Within HSE06 on r²SCAN geometries, an O atom (bonded to 2 In, 1 Ga and 1 Zn; 2.57 Å from the defect) at an O vacancy holding one H (charge +1; as H on metal; the missing O was bonded to 1 In, 1 Ga and 2 Zn; nearest metals Zn at 1.7 Å, Zn at 1.9 Å, Ga at 2.2 Å, In at 2.5 Å and Zn at 3.1 Å) in reduced-density amorphous InGaZnO₄ (ρ = 4.75 g cm⁻³) (remark: such values missed their lab check; a learned potential made the glass) is found to have a quadrupole coupling C_Q of ¹⁷O of 4.93 MHz.